| Formula | Space group | System | Theory | Result |
|---|---|---|---|---|
| La<sub>2</sub>Si | Cmcm, orthorhombic | - | GGA-PBEsol | density of states within about 0.2 eV of the Fermi energy 1.062 states/eV per atom; VRH shear modulus G 18.83 GPa; Hill Young's modulus E<sub>H</sub> 49.77 GPa; isotropically averaged Drude plasma energy 2.608 eV; directionally averaged resistivity–mean free path product 23.48 10⁻¹⁶ Ω m²; Poisson's ratio (Voigt–Reuss–Hill average) 0.322 |
| MgRh<sub>2</sub>Si | P4/mmm, tetragonal | - | HSE12s | density of states within about 0.2 eV of the Fermi energy 0.300 states/eV per atom; average band velocity magnitude at E<sub>F</sub> 5.625 10⁵ m/s |
| rock salt ZrC | - | - | MS2 | density of states within about 0.2 eV of the Fermi energy 0.140 states/eV per atom |
| HfVW | P3m1 | on the lattice of TiVW | GGA-PBEsol | density of states within about 0.2 eV of the Fermi energy 1.094 states/eV per atom; average band velocity magnitude at E<sub>F</sub> 3.452 10⁵ m/s; isotropically averaged Drude plasma energy 5.859 eV; intraband plasma frequency ω<sub>p</sub> (E ∥ ab) 5.598 eV; Drude plasma frequency for light polarized along c 6.348 eV; directionally averaged resistivity–mean free path product 6.397 10⁻¹⁶ Ω m² |